Relaxed structures from a DFT study of N on P's site at the P core of the 90° Shockley partial in InP (F-43m)

They can include metastable forms and reference structures, such as a clean host or a free molecule. Learned potentials proposed many of the starting structures, and made any amorphous part.

The defect in the dipole's cell (In288NP287), relaxed in r2SCAN:
576
Lattice="20.4103 -20.5032 0.021 22.9027 20.5032 -0.0398 0 0 16.707" pbc="T T T"
P 11.418 -10.666 0.023
P 21.132 -7.267 0.002
P 28.302 -7.264 0.001
In 8.951 -6.368 0.017
In 23.542 -6.402 0
In 30.7 -6.423 0.023
P 30.781 -3.856 0.009
P 8.85 -3.813 0.014
P 23.693 -3.84 -0.005
In 3.961 -2.984 0.005
In 18.93 -2.984 -0.003
P 19.368 -0.45 -0.009
In 1.099 0.423 0
In 8.182 0.405 0.035
P 22.09 2.991 -0.01
In 17.384 3.905 -0.005
In 24.511 3.862 -0.013
P 31.922 6.285 -0.002
P 17.444 6.45 0.004
P 24.609 6.418 -0.006
In 19.836 7.286 -0.004
In 27.032 7.257 -0.005
In 34.306 7.259 -0.006
P 12.646 9.797 -0.016
P 19.841 9.839 0.002
P 27.058 9.819 -0.006
In 15.038 10.637 0.031
In 22.238 10.694 -0.01
In 29.48 10.671 0.009
P 29.443 13.236 -0.014
P 22.18 13.252 -0.017
In 17.38 14.05 -0.011
In 24.587 14.102 -0.022
P 3.525 -0.445 0.065
P 14.998 13.189 0.085
In 14.548 0.597 0.195
In 33.171 -3.021 0.258
P 33.917 -0.536 0.84
In 12.057 0.597 1.462
P 35.976 -0.592 1.724
P 12.753 -3.719 1.928
In 12.672 -6.298 2.03
P 30.049 -0.498 2.006
In 25.396 0.448 1.989
In 40.827 0.451 2.029
P 11.428 3.041 2.012
P 25.762 2.99 2.048
In 28.238 3.81 2.037
In 6.751 3.893 2.031
In 13.791 3.945 2.047
In 9.063 7.28 2.028
In 23.216 17.51 2.046
P 22.823 20.057 2.04
P 17.585 -17.505 2.069
In 20.008 -16.653 2.085
P 19.901 -14.098 2.09
P 27.079 -14.062 2.066
In 15.023 -13.263 2.103
In 22.311 -13.246 2.089
P 15.035 -10.684 2.095
P 22.28 -10.688 2.087
P 29.447 -10.68 2.076
In 31.856 -9.895 2.087
In 10.216 -9.767 2.117
In 17.462 -9.823 2.096
In 24.68 -9.826 2.087
P 31.84 -7.355 2.092
P 17.517 -7.256 2.099
P 24.716 -7.269 2.086
P 10.231 -7.18 2.103
In 19.943 -6.403 2.093
In 27.116 -6.425 2.085
P 27.224 -3.866 2.076
P 5.22 -3.824 2.106
P 20.1 -3.842 2.097
In 36.492 -3.11 2.087
In 22.525 -2.966 2.08
In 29.618 -3.037 2.094
In 7.643 -2.917 2.141
In 15.281 -2.925 2.058
P 15.91 -0.438 2.117
P 22.954 -0.425 2.058
In 4.777 0.426 2.13
In 18.283 0.429 2.107
P 4.385 2.973 2.069
P 18.519 2.987 2.083
In 35.542 3.719 2.093
In 20.914 3.856 2.084
P 35.506 6.32 2.07
P 21.012 6.414 2.085
P 28.264 6.377 2.071
P 13.842 6.48 2.081
In 30.708 7.183 2.103
In 16.246 7.27 2.093
In 23.414 7.278 2.084
P 16.243 9.817 2.114
P 23.44 9.838 2.082
P 30.721 9.779 2.083
In 18.633 10.672 2.09
In 25.852 10.691 2.081
P 18.576 13.227 2.085
P 25.812 13.254 2.071
In 20.966 14.088 2.073
In 28.23 14.118 2.077
P 20.826 16.645 2.05
In 34.212 -6.507 2.211
P 33.043 2.88 2.185
P 7.231 -0.379 2.252
P 34.141 -3.96 2.383
In 32.356 0.416 2.644
P 12.321 -0.417 3.855
In 28.832 0.424 4.038
In 37.073 0.437 3.982
In 11.645 -2.883 4.088
P 26.448 -0.44 4.131
P 39.552 -0.434 4.051
In 1.123 0.43 4.145
P 14.931 2.977 4.12
P 7.872 3.103 4.142
In 39.285 3.843 4.131
In 10.264 3.937 4.111
In 24.543 3.852 4.144
P 10.255 6.481 4.119
P 24.431 16.644 4.138
In 19.627 17.529 4.127
P 21.21 -17.522 4.172
In 23.615 -16.665 4.179
P 16.274 -14.101 4.182
P 23.499 -14.11 4.178
In 25.896 -13.255 4.171
In 18.695 -13.246 4.18
P 11.424 -10.677 4.197
P 18.676 -10.686 4.178
P 25.849 -10.702 4.174
In 28.246 -9.875 4.169
In 13.836 -9.762 4.174
In 21.09 -9.832 4.177
P 21.139 -7.272 4.175
P 28.244 -7.332 4.174
P 13.862 -7.179 4.152
In 30.655 -6.592 4.187
In 16.312 -6.361 4.183
In 23.543 -6.404 4.172
In 9.03 -6.24 4.194
P 30.638 -4.067 4.167
P 37.687 -3.889 4.187
P 16.434 -3.797 4.19
P 23.686 -3.847 4.167
P 9.064 -3.633 4.199
In 3.935 -2.997 4.184
In 18.902 -2.961 4.178
In 26.09 -2.987 4.162
P 3.529 -0.453 4.172
P 19.37 -0.429 4.234
In 14.719 0.404 4.193
In 21.801 0.44 4.176
P 29.377 2.941 4.181
P 22.116 2.991 4.161
P 36.847 2.979 4.159
In 17.322 3.835 4.164
P 31.894 6.343 4.242
P 17.412 6.396 4.18
P 24.633 6.415 4.162
In 34.319 7.241 4.165
In 12.652 7.291 4.168
In 19.808 7.253 4.172
In 27.055 7.267 4.161
P 12.638 9.832 4.173
P 19.827 9.811 4.174
P 27.089 9.837 4.162
In 15.043 10.629 4.206
In 22.225 10.675 4.171
In 29.516 10.705 4.166
P 22.171 13.234 4.16
P 29.515 13.293 4.155
In 17.384 14.057 4.179
In 24.576 14.088 4.157
In 31.865 3.768 4.297
P 15.014 13.173 4.252
In 8.355 0.584 4.382
In 32.921 -3.115 4.484
P 32.252 -0.627 5.125
In 10.843 0.588 5.652
P 30.176 -0.63 5.951
P 36.118 -0.497 6.129
In 40.812 0.434 6.142
In 29.581 -3.125 6.239
In 25.366 0.459 6.249
P 11.433 3.038 6.175
In 20.916 3.842 6.249
In 13.824 3.86 6.222
P 13.835 6.418 6.238
In 9.062 7.273 6.22
P 25.804 13.232 6.242
In 20.966 14.094 6.244
In 28.223 14.086 6.24
P 20.825 16.654 6.218
In 23.216 17.52 6.223
P 22.842 20.07 6.19
P 17.595 -17.517 6.262
In 20.014 -16.663 6.266
P 19.898 -14.105 6.271
P 27.076 -14.069 6.274
In 22.308 -13.253 6.269
In 15.074 -13.218 6.271
P 15.054 -10.652 6.258
P 22.275 -10.694 6.268
P 29.445 -10.682 6.26
In 31.849 -9.877 6.288
In 10.222 -9.767 6.285
In 17.48 -9.811 6.265
In 24.674 -9.832 6.26
P 17.53 -7.252 6.257
P 24.704 -7.277 6.264
P 31.839 -7.336 6.3
P 10.232 -7.18 6.28
In 27.106 -6.451 6.265
In 19.954 -6.402 6.262
In 12.672 -6.296 6.265
P 5.2 -3.86 6.262
P 27.189 -3.897 6.262
P 20.107 -3.846 6.256
P 12.742 -3.712 6.27
In 22.53 -2.974 6.259
In 36.5 -3.044 6.269
In 7.609 -2.926 6.264
In 15.25 -2.908 6.301
P 6.985 -0.438 6.315
P 22.96 -0.436 6.264
In 4.615 0.42 6.295
In 18.128 0.437 6.308
P 4.368 2.979 6.257
P 18.504 2.983 6.255
P 25.715 3.001 6.256
In 35.634 3.85 6.287
In 6.746 3.882 6.257
In 28.156 3.85 6.251
P 21.011 6.404 6.258
P 28.247 6.408 6.266
P 35.559 6.409 6.259
In 16.229 7.254 6.268
In 23.418 7.261 6.252
In 30.677 7.253 6.312
P 16.236 9.806 6.292
P 23.44 9.822 6.255
P 30.711 9.826 6.273
In 18.631 10.654 6.262
In 25.855 10.67 6.253
P 18.584 13.207 6.258
In 34.229 -6.523 6.364
P 15.666 -0.371 6.417
P 33.216 2.945 6.441
P 34.183 -3.979 6.481
In 33.844 0.47 6.819
P 10.571 -0.436 8.03
In 29.136 0.433 8.196
In 37.356 0.406 8.164
In 25.889 -13.206 8.347
In 28.273 -9.822 8.346
P 13.895 -7.226 8.329
P 37.687 -3.925 8.346
P 16.486 -3.838 8.346
In 26.102 -2.96 8.345
In 11.268 -2.904 8.261
P 39.741 -0.453 8.276
P 19.371 -0.447 8.346
P 26.649 -0.433 8.263
In 21.776 0.445 8.332
P 36.878 2.937 8.348
P 7.929 2.98 8.322
P 22.1 2.993 8.348
P 29.418 2.972 8.324
P 15.01 3.11 8.333
In 10.291 3.892 8.274
In 17.387 3.906 8.346
In 39.29 3.855 8.326
P 10.252 6.441 8.301
In 12.654 7.251 8.326
In 19.838 7.287 8.347
P 12.644 9.795 8.34
In 22.238 10.692 8.342
P 29.445 13.227 8.343
P 22.179 13.251 8.335
In 17.386 14.03 8.346
In 24.586 14.099 8.33
P 24.448 16.657 8.312
In 19.634 17.495 8.317
P 21.201 -17.524 8.364
In 23.603 -16.663 8.364
P 16.277 -14.089 8.364
P 23.504 -14.103 8.358
In 18.698 -13.237 8.362
P 11.42 -10.666 8.379
P 18.674 -10.676 8.359
P 25.869 -10.655 8.35
In 13.844 -9.796 8.354
In 21.089 -9.823 8.357
P 21.136 -7.262 8.357
P 28.299 -7.267 8.355
In 8.951 -6.37 8.371
In 16.335 -6.392 8.351
In 23.546 -6.399 8.355
In 30.697 -6.429 8.376
P 30.777 -3.862 8.364
P 8.849 -3.815 8.368
P 23.696 -3.837 8.35
In 3.96 -2.986 8.357
In 18.932 -2.981 8.351
P 3.524 -0.447 8.418
In 1.099 0.424 8.355
In 8.18 0.404 8.387
In 24.525 3.861 8.354
P 24.615 6.416 8.353
P 31.897 6.352 8.406
P 17.445 6.451 8.355
In 27.038 7.252 8.364
In 34.316 7.254 8.355
P 19.84 9.84 8.355
P 27.062 9.814 8.353
In 15.037 10.634 8.384
In 29.486 10.659 8.374
P 14.999 13.184 8.44
In 14.549 0.597 8.548
In 31.889 3.778 8.518
In 33.178 -3.079 8.638
P 33.923 -0.609 9.251
In 12.056 0.596 9.814
P 35.996 -0.62 10.089
P 12.752 -3.719 10.283
In 25.398 0.448 10.349
P 19.903 -14.098 10.449
P 27.079 -14.062 10.42
In 22.312 -13.246 10.446
P 15.035 -10.687 10.448
P 22.281 -10.688 10.443
P 29.447 -10.678 10.43
In 31.856 -9.894 10.442
In 17.462 -9.824 10.449
In 24.681 -9.824 10.443
P 31.842 -7.353 10.447
P 24.718 -7.268 10.441
In 19.943 -6.403 10.446
In 27.118 -6.423 10.439
In 12.672 -6.299 10.386
P 27.227 -3.864 10.431
In 36.509 -3.131 10.447
In 22.525 -2.966 10.434
In 29.619 -3.031 10.448
In 15.28 -2.926 10.413
P 30.043 -0.493 10.371
P 22.956 -0.425 10.413
In 40.834 0.451 10.392
P 4.385 2.974 10.424
P 11.428 3.041 10.364
P 18.518 2.988 10.435
P 25.76 2.99 10.433
In 35.554 3.712 10.439
In 6.75 3.893 10.384
In 13.791 3.944 10.398
In 20.913 3.857 10.437
P 35.506 6.314 10.43
P 21.011 6.415 10.439
P 13.842 6.479 10.434
In 9.062 7.281 10.383
In 16.247 7.268 10.445
In 23.413 7.279 10.44
P 23.438 9.838 10.435
In 18.633 10.671 10.447
In 25.851 10.692 10.437
P 18.577 13.226 10.45
P 25.811 13.254 10.424
In 20.967 14.087 10.427
In 28.229 14.119 10.43
P 20.828 16.644 10.41
In 23.218 17.51 10.401
P 22.828 20.056 10.399
P 17.589 -17.506 10.462
In 20.01 -16.653 10.456
In 15.022 -13.266 10.452
In 10.214 -9.768 10.473
P 17.516 -7.257 10.453
P 10.23 -7.181 10.458
P 5.219 -3.823 10.458
P 20.1 -3.842 10.451
In 7.642 -2.917 10.494
P 15.91 -0.438 10.47
In 4.776 0.426 10.483
In 18.283 0.43 10.461
In 28.236 3.808 10.47
P 28.262 6.375 10.452
In 30.704 7.184 10.525
P 16.243 9.815 10.466
P 30.719 9.78 10.467
In 34.219 -6.524 10.576
P 7.231 -0.379 10.606
P 33.057 2.884 10.695
P 34.158 -3.982 10.767
In 32.345 0.418 11.007
P 12.321 -0.417 12.207
In 37.063 0.438 12.346
In 11.644 -2.882 12.442
P 39.544 -0.432 12.407
In 28.829 0.444 12.409
P 21.216 -17.521 12.536
In 23.62 -16.663 12.537
P 16.259 -14.113 12.535
P 23.503 -14.108 12.533
In 18.683 -13.255 12.535
In 25.899 -13.251 12.526
P 18.669 -10.694 12.532
P 25.855 -10.696 12.528
In 28.253 -9.864 12.523
In 13.833 -9.773 12.529
In 21.084 -9.836 12.531
P 21.136 -7.276 12.529
P 28.257 -7.319 12.528
P 13.86 -7.187 12.507
In 30.668 -6.568 12.541
In 16.31 -6.366 12.538
In 23.541 -6.405 12.526
In 9.03 -6.238 12.548
P 30.66 -4.036 12.522
P 16.432 -3.802 12.544
P 23.685 -3.848 12.521
In 3.935 -2.995 12.537
In 18.899 -2.963 12.532
In 26.09 -2.986 12.516
P 3.53 -0.452 12.528
P 26.45 -0.44 12.487
In 1.126 0.431 12.503
In 14.718 0.403 12.547
In 21.798 0.439 12.531
P 14.929 2.977 12.473
P 22.104 2.99 12.519
P 7.874 3.104 12.494
In 17.319 3.835 12.516
In 39.231 3.832 12.507
In 10.266 3.938 12.463
In 24.526 3.854 12.511
P 17.41 6.395 12.533
P 24.626 6.417 12.521
P 10.256 6.482 12.472
In 34.3 7.234 12.524
In 12.653 7.291 12.521
In 19.806 7.254 12.526
In 27.047 7.273 12.531
P 12.64 9.832 12.527
P 19.826 9.811 12.53
P 27.084 9.843 12.52
In 22.223 10.677 12.524
In 29.508 10.721 12.53
P 22.171 13.235 12.515
P 29.511 13.304 12.512
In 17.385 14.064 12.544
In 24.575 14.09 12.51
P 24.432 16.646 12.493
In 19.626 17.532 12.485
P 11.42 -10.684 12.551
P 37.684 -3.878 12.564
P 9.064 -3.632 12.552
P 19.367 -0.432 12.588
P 29.472 2.934 12.587
P 36.77 2.971 12.555
P 31.914 6.26 12.644
In 15.048 10.621 12.563
P 15.021 13.163 12.615
In 8.357 0.585 12.734
In 32.941 -3.071 12.856
In 32.057 3.651 12.958
P 32.246 -0.549 13.524
In 10.844 0.589 14.005
P 30.161 -0.625 14.315
P 36.025 -0.43 14.477
In 40.805 0.433 14.495
P 11.433 3.038 14.528
P 22.837 20.072 14.545
P 17.579 -17.519 14.616
In 20.003 -16.664 14.621
P 19.893 -14.107 14.624
P 27.08 -14.067 14.627
In 15.033 -13.27 14.623
In 22.305 -13.255 14.622
P 15.033 -10.691 14.611
P 22.273 -10.695 14.621
P 29.448 -10.678 14.614
In 31.851 -9.873 14.64
In 10.218 -9.767 14.636
In 17.461 -9.833 14.618
In 24.673 -9.832 14.613
P 17.521 -7.269 14.61
P 24.705 -7.278 14.617
P 10.231 -7.181 14.633
In 27.107 -6.45 14.619
In 19.945 -6.411 14.615
In 12.671 -6.299 14.618
P 5.2 -3.852 14.616
P 20.103 -3.853 14.609
P 27.191 -3.896 14.615
P 12.741 -3.715 14.623
In 29.582 -3.122 14.596
In 22.526 -2.978 14.612
In 36.473 -2.989 14.622
In 7.61 -2.923 14.618
P 22.956 -0.439 14.617
In 25.362 0.46 14.602
P 4.376 2.98 14.611
P 18.494 2.981 14.609
P 25.716 3.002 14.609
In 20.902 3.842 14.603
In 28.166 3.836 14.597
In 6.752 3.885 14.61
In 13.824 3.86 14.576
P 35.503 6.346 14.612
P 13.836 6.418 14.592
P 21.004 6.404 14.612
P 28.251 6.401 14.62
In 9.064 7.276 14.573
In 16.23 7.251 14.624
In 23.409 7.265 14.606
P 23.435 9.826 14.609
P 30.707 9.826 14.625
In 18.631 10.657 14.618
In 25.848 10.678 14.607
P 18.586 13.211 14.618
P 25.802 13.238 14.596
In 20.968 14.097 14.6
In 28.218 14.097 14.595
P 20.824 16.657 14.576
In 23.215 17.521 14.578
P 31.841 -7.33 14.652
In 34.23 -6.52 14.717
In 15.249 -2.91 14.654
P 6.987 -0.435 14.669
In 4.618 0.421 14.65
In 18.125 0.435 14.661
In 35.374 3.773 14.653
In 30.687 7.252 14.658
P 16.239 9.803 14.65
P 34.181 -3.974 14.839
P 15.663 -0.373 14.77
N 33.265 2.945 14.815
In 33.774 0.768 15.138
P 10.573 -0.435 16.383
In 29.126 0.435 16.544
In 37.329 0.415 16.496
In 11.269 -2.903 16.614
P 26.644 -0.435 16.615
P 39.717 -0.446 16.622
P 29.5 2.961 16.62
In 32.056 3.682 16.586
In 10.293 3.894 16.628
P 21.205 -17.524 16.709
In 23.606 -16.662 16.714
P 16.261 -14.099 16.716
P 23.505 -14.102 16.71
In 18.686 -13.246 16.712
In 25.89 -13.205 16.7
P 18.666 -10.684 16.711
P 25.87 -10.654 16.703
In 13.844 -9.802 16.705
In 21.082 -9.828 16.709
In 28.275 -9.82 16.699
P 13.894 -7.232 16.681
In 16.334 -6.396 16.703
P 37.67 -3.9 16.69
P 16.485 -3.842 16.699
In 26.1 -2.963 16.697
In 21.772 0.443 16.684
P 36.789 2.938 16.668
P 7.932 2.981 16.676
P 15.008 3.11 16.688
In 39.23 3.847 16.655
P 10.254 6.442 16.654
In 12.655 7.252 16.679
P 24.449 16.659 16.666
In 19.624 17.501 16.669
